{"formula": "MoSi2", "sg": "I4/mmm, tetragonal", "case": "Mo_Si-V_Si pair", "xc": "DFT-PBEsol", "remark": "the same calculation in r2SCAN missed its lab check on diffusion in compounds; a lower path may exist; uses lower magnetic states in which it wasn't relaxed", "E_m along c [eV]": 2.96}
{"formula": "Au", "sg": "Fm-3m", "case": "Be migration by the vacancy mechanism, on Au's site, paired with a vacancy of Au", "xc": "optB86b-vdW on r2SCAN geometries", "remark": "not checked against measurements", "migration barrier in all three dimensions [eV]": 0.12, "maximum saddle-point energy of the dopant-moving jumps, with the lowest dopant–vacancy pair as zero [eV]": 0.12, "solute–vacancy binding energy (positive = attractive) [eV]": 0.10}
{"formula": "V2AlC", "sg": "P63/mmc", "case": "Re migration by the interstitial mechanism", "xc": "RPBE on r2SCAN geometries", "remark": "not checked against measurements", "E_m in the (001) plane [eV]": 0.67, "upper bound on the 3D migration barrier [eV]": 4.70, "dissolution energy of Re at the rate-limiting saddle point (reference: bulk rhenium) [eV]": 4.59}
{"formula": "diffusion of the interstitial H along the coincidence interface of Si-terminated CoSi2(111) with bcc Ta(110)", "case": "CSL-type match of 5:8 surface cells, in-plane rotation 24.7°, Ta strain 0.5% and -1.5%", "xc": "DFT-PBEsol", "remark": "the same calculation in r2SCAN missed its lab check; an idealized interface; the defect probably lies lower away from the interface", "migration barrier along [-101] [eV]": 0.28, "migration barrier along [1-21] [eV]": 0.28, "migration barrier along the easiest direction, referenced to bulk [eV]": -0.02, "migration barrier in the easiest direction minus the bulk's, plus the segregation energy [eV]": -0.99}